Si: silicon with 1 B and 2 O added, and 2 Si removed, in charge state −1, structure 8866b2 / PBEsol / energy change from the start: -0.25 eV
HfO2: monoclinic HfO2 with 1 N and 1 O added, in charge state −1, structure 4303bb / r2SCAN / energy change from the start: -0.47 eV